Calculations on V_O near the interface of SiO$_2$ on Si$_{0.75}$Ge$_{0.25}$(110), Si$_{0.75}$Ge$_{0.25}$ lattice-matched in plane to Si (interface 1, depth 5.1 Å into a-SiO$_2$, 2 silicon neighbors) with HSE06 (remark: one site in one model; one charge is only metastable; the carrier is trapped on other atoms nearby; its rebonding leaves an atom further out short of a bond; the defect moves or rebonds away from this site; this method missed its lab check) yield a transition level above valence band of Si0.75Ge0.25 (+1/0) of -1.24 eV, a transition level below conduction band of Si0.75Ge0.25 (+1/0) of 2.13 eV, a transition level above valence band of amorphous SiO2 (+1/0) of 2.58 eV and a transition level below conduction band of amorphous SiO2 (+1/0) of 4.89 eV.

With r2SCAN, we obtain for V_Si close to the interface of Si grown pseudomorphically on Si$_{0.75}$Ge$_{0.25}$(001) (Δz = 7.4 Å into Si from interface 1, site with coordination 4 (all Si)) (remark: one site in one model; the same calculation in HSE06 missed its lab check) a transition level above valence band of Si0.75Ge0.25 (0/-1) of 0.34 eV.

With HSE06, we obtain for S at the Si site near the interface of HfO$_2$/SiO$_2$ on Si$_{0.75}$Ge$_{0.25}$(001) pseudomorphic to Si (Si$_{0.75}$Ge$_{0.25}$ side, 2.5 Å from interface 1, i.e. the upper (001) face of Si$_{0.75}$Ge$_{0.25}$ meeting SiO$_2$) (remark: one site in one model; includes a wider rearrangement of the stack; this method missed its lab check) a transition level above valence band of Si0.75Ge0.25 (+2/+1) of 0.03 eV and a transition level above valence band of Si0.75Ge0.25 (+1/0) of 0.63 eV.